{"formula": "V2S3Se", "case": "sheet", "xc": "DFT-LDA", "average DOS within approximately ±0.2 eV of the Fermi level [states/eV per atom]": 0.784, "max. atomic spin moment ms [μ_B]": 0.000}
{"formula": "ZrWS4", "case": "atomically thin sheet, uniaxially strained in-plane by -0.5%, normal to a shortest lattice vector", "xc": "GGA-PBEsol", "average DOS within approximately ±0.2 eV of the Fermi level [states/eV per atom]": 0.590}